{"formula": "an O vacancy near the interface of amorphous Al2O3 on amorphous InGa3Zn2O8", "case": "5.2 Å into the amorphous Al2O3 from interface 1, at a site bonded to 4 Al", "xc": "DFT-r2SCAN", "remark": "one site in one model; one charge is only metastable; a lower structure may be missing; the same calculation in HSE06 missed its lab check", "thermodynamic transition level ε(+2/+1) relative to the valence band maximum of amorphous InGa3Zn2O8 [eV]": 2.71, "thermodynamic transition level ε(+2/0) relative to the valence band maximum of amorphous InGa3Zn2O8 [eV]": 2.76}
{"formula": "near-interface O vacancy with both H and F added, for a-HfO2 on a-InGa3Zn2O8", "case": "0.7 Å into the a-InGa3Zn2O8 from interface 1", "xc": "HISS", "remark": "one site in one model; a metastable level in HSE06; the passivant doesn't stay bonded at the defect; the same calculation in HSE06 missed its lab check", "thermodynamic transition level ε(+1/0) relative to the valence band maximum of amorphous InGa3Zn2O8 [eV]": 2.63}